With DFT-HSE06, we obtain for the complex formed by substitutional indium on the tin site and substitutional indium on the tin site (In_Sn–In_Sn) in tetragonal rutile SnO2 (charge -1, spin 1/2, about Cs symmetry, nucleus: Sn with 6 O at 2.04 to 2.07 Å, 4.89 Å from the atom with the most spin, mean of 2 alike) (remark: the isotropic part lacks core polarization) a ¹¹⁹Sn isotropic hyperfine parameter of 11.2 MHz and an anisotropic ¹¹⁹Sn hyperfine coupling constant b (A∥ = a + 2b) of -0.69 MHz.